SevenNet-l3i5 (machine-learned potential) run on CaHOF [R3m], +1.6% biaxial strain in the (0001) plane (remark: without LO-TO splitting) finished: top zone-centre optical mode = 3505 cm⁻¹
GGA-PBEsol run on Ag4TiTe4 [I-42m] finished: ΘD (elastic) = 168.3 K
HSE06 run on TaVSi [Imma] (remark: doubtful: it includes the strain energy of another functional's geometry) finished: E_f = -0.59 eV per atom
MACE-MPA-0 (machine-learned potential) run on TaNbFe [Imma] finished: bulk modulus K = 196 GPa